First-principles data

Within HSE06 hybrid DFT, Mg_Si in 4H-SiC (4H polytype, charge -1, spin 1/2, on the quasi-cubic site of Si, about Cs symmetry, nucleus: C with 3 Si at 1.85 to 1.86 Å and 1 Mg at 2.18 Å, with the most spin) is found to have an isotropic ¹³C hyperfine coupling constant of 46.1 MHz, a ¹³C anisotropic hyperfine parameter b (A∥ = a + 2b) of 48.8 MHz, a net spin within the atom's Voronoi cell of 0.517 electrons, a site-projected net spin of s character (PAW sphere) of 0.016 electrons and a p-projected spin magnetization within the atom's PAW sphere of 0.276 electrons.